First-principles data

crystal, space group, case, method, remark, result
isolated Cl⁰–Cu⁰ atom pair, -, "lowest electronic state found, relative to the separated-atom limit", scalar-relativistic ωB97M-V, not checked against measurements, interaction energy ΔE_int at 0.2 Å 9318.8 eV; interaction energy ΔE_int at 0.25 Å 5811.5 eV; interaction energy ΔE_int at 0.3 Å 3759.6 eV; interaction energy ΔE_int at 0.35 Å 2518.2 eV; interaction energy ΔE_int at 0.4 Å 1755.8 eV; interaction energy ΔE_int at 0.45 Å 1272.6 eV
the gas-phase reaction TeHPh → TeH + Ph, -, -, a collision-limit estimate on ωB97M(2)//PBE0-D3(BJ), not checked against measurements; spin-orbit coupling is treated only roughly, log10 of the upper-bound first-order rate constant (s⁻¹) in the high-pressure limit at 200 °C -12.7; log10 of the upper-bound first-order rate constant (s⁻¹) in the high-pressure limit at 300 °C -7.5; log10 of the upper-bound first-order rate constant (s⁻¹) in the high-pressure limit at 400 °C -3.8
gas-phase ion-pair formation e⁻ + (SiMe2O)3 → C6H17O3Si3⁺ (SMILES [CH2][Si]1(C)O[Si](C)(C)O[Si](C)(C)O1) (rearranged) + H⁻ + e⁻, -, parent molecule: hexamethylcyclotrisiloxane, r2SCAN-D4//ωB97X-D3(BJ), not checked against measurements, thermochemical threshold Eth(0 K) 9.71 eV
an isolated pair of neutral Ni and Cu atoms, -, "lowest electronic state found, relative to the separate atoms", scalar-relativistic ωB97M-V, not checked against measurements, interaction energy ΔE_int at 0.6 Å 654.8 eV; interaction energy ΔE_int at 0.7 Å 381.1 eV; interaction energy ΔE_int at 0.8 Å 230.2 eV; interaction energy ΔE_int at 0.9 Å 138.7 eV; interaction energy ΔE_int at 1 Å 83.24 eV; interaction energy ΔE_int at 1.1 Å 50.24 eV
wurtzite Al0.67Sc0.33N with Ca on 12.5% of the cation sites and compensating vacancies on 4.17% of the N sites, -, "stress-free, one quasi-random Al26Sc16Ca6N46 cell", HSE06 hybrid DFT, linear only in small strains, √(C33^D/ρ) 8.01 km s⁻¹
InGaZnO4, #10, "Se at the O position (SeO), cation-ordered structure, O site coordinated by 2 Ga + 2 Zn, average distance 2.03 Å, total magnetic moment 1 μB for q = +1 and 0 μB for q = 0, metastable configuration for q = 0", HISS + one-dimensional multiphonon theory with HSE06 coupling, "one charge is never the lowest (negative U); other routes probably dominate; depends on where the coupling is taken; such values missed their lab check badly, and real capture can be far faster", "direct multiphonon-emission cross section for conduction-band electron capture at 300 K, q = +1 5.7e-21 cm²"
"La,Ge-codoped polar orthorhombic (Pca2_1) Hf0.5Zr0.5O2 with La on 12.5% and Ge on 6.25% of the cation sites and compensating vacancies on 3.12% of the O sites", -, "zero stress, single Hf13Zr13La4Ge2O62 SQS, single domain, axis 1 ∥ long axis, axis 3 ∥ P (fluorite reference)", DFT-LDA, not checked against measurements; the polar phase is strongly distorted, elastic constant C11 301 GPa; elastic constant C22 347 GPa; elastic constant C33 338 GPa; elastic constant C23 129 GPa; elastic constant C13 104 GPa; elastic constant C12 133 GPa
β-Si3N4, P63/m, "C on Si's site next to O on N's site, charge -1, C1 symmetry", HSE06 at r2SCAN's lattice, -, ⟨d(C–N)⟩ over 3 N neighbors of the defect C 1.512 Å; ⟨d(O–Si)⟩ over 2 Si neighbors of the defect O 1.634 Å
"C2H5(ads) → CH3(ads) + CH2(ads) on ScSi(010) (Sc/Si termination, cell axes c < a < b)", -, -, harmonic transition-state theory on rev-vdW-DF2, this method missed its lab check on barriers; the program warned about an electronic state, "log10(k_rev/s⁻¹) at 300 °C, per site at unit coverages 0.0"
a Si dangling bond (backed by two Ge and one Si) near the interface of HfO2/SiO2 on Si0.75Ge0.25(001) strained to Si, -, "0.6 Å into the Si0.75Ge0.25 from interface 4, the lower (001) face of Si0.75Ge0.25 against SiO2, total charge -1, reaction: Si-H + H in a bond of the channel → bare Si + H2", r2SCAN + harmonic transition-state theory, "one path at one site in one model; the bonds that change differ from those named; only H's modes are counted, with one too many at the saddle; no tunnelling; the same calculation in HSE06 missed its lab check", hydrogen/deuterium rate ratio of the forward reaction at 125 °C 1.7; hydrogen/deuterium rate ratio of the forward reaction at 400 °C 1.3; reverse H/D kinetic isotope effect at 125 °C 1.6; reverse H/D kinetic isotope effect at 400 °C 1.5
c-Si, -, "monovacancy adjacent to O in an interstitial position (Vac(Si)–O(i)), charge +1, spin 1/2, about C2v symmetry, nucleus: O with 2 Si at 1.71 Å, part of the defect, 3.23 Å from the atom with the most spin", PBEsol on HSE06 geometries, another electronic state than HSE06's, ¹⁷O Fermi contact term -35.3 MHz; ¹⁷O anisotropic hfi parameter (A∥ − a)/2 -0.07 MHz; eQV_zz/h at the ¹⁷O nucleus -6.23 MHz; Voronoi spin population of the atom 0.019 electrons
gas-phase reaction ZrCl2(OH)2 → ZrCl2(OH) + OH, -, -, r2SCAN-D4//PBE0-D3(BJ), not checked against measurements, DH_298 (bond dissociation enthalpy) 514.3 kJ mol⁻¹
(10-14) MgCl2, -, "reaction Mg(OiPr)* + Cl* + iPrOH(g) → Mg(OiPr)2* + HCl(g) at a top Mg atom (originally bonded to 5 Cl), 1.56 nm^2 surface supercell", RPBE//r2SCAN+rVV10, not checked against measurements, ΔE of ligand uptake 0.81 eV
wurtzite Al0.67Sc0.33N with B on 2.08% of the cation sites, -, "stress-free, one quasi-random Al31Sc16BN48 cell", HSE06 hybrid DFT, -, √(C33^D/ρ) 8.86 km s⁻¹
"bare cubic TaN(100), distorted", -, "O atom (bonded to Ta of the surface; one of 2 alike) of reacted O2 (split into 2 × O (on Ta)), coverage 0.65 per nm²", RPBE ΔSCF on r2SCAN+rVV10 geometries, "not checked against measurements; the thin slab distorts; the surface is metastable, as it has a lower form; the slab is probably too thin, so it may be 0.4 eV off; other products may be lower", O 1s BE shift from O with 2 bonded H neighbors in H2O vapor (WF of the adsorbate-free surface added) -6.71 eV
gas-phase ion-pair formation e⁻ + Ti(OiPr) → Ti⁺ + OiPr⁻ + e⁻, -, -, ωB97M-V//ωB97X-D3(BJ), "not checked against measurements; unsure, as CCSD(T) disagrees; a ground state's spin is unsure", thermochemical threshold Eth(0 K) 8.75 eV
"loss of one I atom from adsorbed SiF2I to the surface, forming SiF2* and I*, on Si-terminated WSi2(112) in the tetragonal phase", -, -, r2SCAN+rVV10//rev-vdW-DF2, the same calculation in rev-vdW-DF2 missed its lab check; the saddle has no imaginary mode on a rigid slab; the surface itself rearranges, activation energy from the adsorbed reactant 0.01 eV
"La,Gd-codoped polar orthorhombic (Pca2_1) Hf0.5Zr0.5O2 with La on 3.12% and Gd on 3.12% of the cation sites and compensating vacancies on 1.56% of the O sites", -, "zero stress, single Hf15Zr15LaGdO63 SQS, single domain, axis 1 ∥ long axis, axis 3 ∥ P (fluorite reference)", r2SCAN+rVV10, not checked against measurements, elastic constant C44 88 GPa; elastic constant C55 85 GPa; elastic constant C66 118 GPa
Al-doped 180° (100) domain wall (Al on the Zr site) in the polar orthorhombic Pca2_1 phase of ZrO2, -, "with the tetragonal pattern reversed and the polar layers in register, charge -1, defect at (0, 0, 0) of the non-polar parent's cell, one defect per 51 Å² of wall", PBEsol on r2SCAN+rVV10 geometries, "not checked against measurements; uncorrected for its images' field, which can attract the wall", unsigned energy difference of the defect between the two domains 0.006 eV
gaseous GeH2FCl, -, name: chlorofluorogermane, ωB97M-V//ωB97X-D3(BJ), not checked against measurements, first adiabatic ionization energy 11.46 eV; electron affinity E(optimized neutral) − E(optimized anion) 0.64 eV; anion VDE 2.87 eV
gaseous Ru(OSi(CH3)(OSiH3)2)Cp(CO)2, -, -, ωB97X-D3(BJ), -, dipole moment μ 4.64 D
wurtzite GaN, -, "Pt in an interstitial position (Pt(i)), net spin moment: 0 μB for charge +2, 1 μB for charge +1", DD-r2SCAN, -, charge-state transition level (+2/+1) referenced to the VBM 0.86 eV; charge-state transition level (+2/+1) under the CBM 2.83 eV
reaction Ti(N(CH3)2)(NH)* → Ti(HN(CH3)2)N* on N/Ti-terminated TiN(100), -, -, optB88-vdW//rev-vdW-DF2, the same calculation in rev-vdW-DF2 missed its lab check, activation energy from the adsorbed reactant 2.14 eV
the gas-phase ion-pair formation e⁻ + HfCl3(SMe) → HfCl2(SMe)⁺ (rearranged) + Cl⁻ + e⁻, -, -, CCSD(T)//ωB97X-D3(BJ), not checked against measurements, thermochemical threshold Eth(0 K) 8.96 eV
bare Cu(111) slab, -, "F atom (bonded to Mo; F-Mo 1.83 Å; one of 2 alike) of intact adsorbed MoF6, adsorbed at a surface density of 1.14 × 10¹⁴ per cm²", r2SCAN on r2SCAN+rVV10 geometries, -, net Bader charge of the fluorine atom in the ground state -0.56 e
C54 TiSi2, Fddd, In on Ti's site, RPBE, not checked against measurements, minimum principal component of the elastic dipole tensor (positive = expansive) 5.8 eV; middle principal value of the elastic dipole tensor Pij (positive = expands the crystal) 10.2 eV; largest eigenvalue of the defect force-dipole tensor (positive when the defect expands the lattice) 13.1 eV
Sc-doped wurtzite GaN with Sc on 58.3% of cation sites, -, "fully relaxed, one Sc28Ga20N48 SQS, uniform switching through the layered hexagonal (P6_3/mmc) structure", DFT-LDA, not checked against measurements, "switching barrier Eb 17.2 meV per formula unit; reaction energy of polarization switching, E_final − E_initial, without dopant rearrangement 2.1 meV per formula unit"
gas-phase formation of SiH2ClNHN(CH3)2 and HCl from SiH2Cl2 and (CH3)2NNH2 by protonolysis, -, -, transition-state theory with Eckart tunneling on CCSD(T)//ωB97X-D3(BJ), the same calculation in ωB97M-V missed its lab check on rates, decadic logarithm of the reaction rate constant in cm³ per molecule per second at 100 °C in the high-pressure limit -20.3; decadic logarithm of the reaction rate constant in cm³ per molecule per second at 200 °C in the high-pressure limit -19.2; decadic logarithm of the reaction rate constant in cm³ per molecule per second at 300 °C in the high-pressure limit -18.4; decadic logarithm of the reaction rate constant in cm³ per molecule per second at 400 °C in the high-pressure limit -17.9
ordered Sc0.125Al0.875N, #8, "Mo at the Al position (MoAl), chemically ordered alloy, 2a site, 4 N neighbors, mean bond length 1.91 Å", HSE06 hybrid DFT, less sure for a partly filled d or f shell; the host's gap may be too narrow, charge-state transition level (+3/+2) referenced to the VBM 1.11 eV; charge-state transition level (+3/+2) under the CBM 4.27 eV; charge-state transition level (+2/+1) referenced to the VBM 1.86 eV; charge-state transition level (+2/+1) under the CBM 3.51 eV; charge-state transition level (+1/0) referenced to the VBM 3.49 eV; charge-state transition level (+1/0) under the CBM 1.89 eV
amorphous WO3 with 4.1 OH per nm² (a model of tungsten's native oxide), -, "reaction Hf(NO3)4 → Hf(NO3)3* + NO3*, 1.46 nm² cell, gas at 10 Pa", transition-state theory on HSE06-D3(BJ)//r2SCAN+rVV10, r2SCAN+rVV10 missed its lab check on sticking probabilities; one patch of a glass that a learned potential made; the saddle covers only part of the step; with estimated vibrations, log10 of the rate constant from the adsorbed state in s⁻¹ at 250 °C 5.5
fluorite-type CoSi2, #225, S at the Co position (SCo), r2SCAN meta-GGA, not checked against measurements, isotropic elastic dipole (positive for lattice expansion) 11.1 eV
CH2CO adsorbate on Rh(211), -, -, rev-vdW-DF2, this method missed its lab check, "adsorbate binding energy (negative = attractive) -2.10 eV; formation energy (gas-phase references: CH4, H2O, H2) 1.76 eV"